Calculated properties

| formula | system | method | remark | second-order elastic constant C44 [GPa] | second-order elastic constant C55 [GPa] | second-order elastic constant C66 [GPa] |
|---|---|---|---|---|---|---|
| polar Pca2₁ phase of ZrO2 with 6.25 cat.% Sm and compensating vacancies on 1.56% of O sites | zero stress, single Zr30Sm2O63 SQS, single domain, axis 1 ∥ long axis, axis 3 ∥ P (fluorite reference) | r2SCAN+rVV10 | not checked against measurements | 82 | 76 | 109 |
| polar Pca2₁ phase of ZrO2 with 12.5 cat.% Ga and compensating vacancies on 3.12% of O sites | (001) layer strained biaxially by 0%, random alloy modelled by a single Zr28Ga4O62 SQS, no domain walls, long axis as 1 and polarization direction as 3, fluorite taken as the nonpolar reference | GGA-PBEsol | not checked against measurements; the polar phase is strongly distorted | 60 | 44 | 58 |